DFT results

Crystal; Space group; Method; Largest spin moment within a sphere [μB]; Best other order less best altermagnet [meV per magnetic atom]
CaTi2O4; I41/a; r²SCAN+U; 0.68; -0.6